According to r2SCAN+rVV10 shifted to the HSE06 gap, At2BrY in C2/m has a refractive index at long wavelengths of 2.11, an electronic permittivity of 4.44, a refractive index at 589 nm of 2.21, a birefringence at long wavelengths of 0.098, a birefringence at 589 nm of 0.127 and a Abbe number of 14.

At the r2SCAN shifted to the HSE06 gap level, the sodium protactinium uranium nitride Na3Pa3UN8 in R-3m shows a refractive index at long wavelengths of 2.40, an electronic permittivity of 5.75, a refractive index at 589 nm of 2.51, a birefringence at long wavelengths of 0.485, a birefringence at 589 nm of 0.551 and a Abbe number of 16.

According to r2SCAN shifted to the HSE06 gap, the barium strontium zinc fluoride BaSrZn2F8 in I-4 has a refractive index at long wavelengths of 1.47, an electronic permittivity of 2.16, a refractive index at 589 nm of 1.48, a birefringence at long wavelengths of 0.002, a birefringence at 589 nm of 0.002 and a Abbe number of 93.

At the r2SCAN shifted to the HSE06 gap level, Rb2Pa(PO4)2 in P-3 shows a refractive index at long wavelengths of 1.57, an electronic permittivity of 2.46, a refractive index at 589 nm of 1.58, a birefringence at long wavelengths of 0.003, a birefringence at 589 nm of 0.003 and a Abbe number of 58.

According to r2SCAN+U shifted to the HSE06 gap, NaNi2(SeO4)2(OH)·H2O in Cm has a refractive index at long wavelengths of 1.76, an electronic permittivity of 3.09, a refractive index at 589 nm of 1.78, a birefringence at long wavelengths of 0.047, a birefringence at 589 nm of 0.049 and a Abbe number of 46.

At the r2SCAN+rVV10 shifted to the HSE06 gap level, CsLi2P in Pmmn shows a refractive index at long wavelengths of 2.35, an electronic permittivity of 5.53, a refractive index at 589 nm of 2.71, a birefringence at long wavelengths of 0.167, a birefringence at 589 nm of 0.313 and an onset of direct absorption at 1 per μm of 2.22 eV.

At the r2SCAN+rVV10 shifted to the HSE06 gap level, Rb2MgCdBi2 in P-4m2 shows a refractive index at long wavelengths of 3.29, an electronic permittivity of 10.9, a refractive index at 589 nm of 3.95, a birefringence at long wavelengths of 0.396, a birefringence at 589 nm of 0.418 and an onset of direct absorption at 1 per μm of 0.51 eV.

According to r2SCAN+rVV10 shifted to the HSE06 gap, C8H6N2O4 in C2221 has a refractive index at long wavelengths of 1.89, an electronic permittivity of 3.58, a refractive index at 589 nm of 1.99, a birefringence at long wavelengths of 0.520, a birefringence at 589 nm of 0.673 and a Abbe number of 10.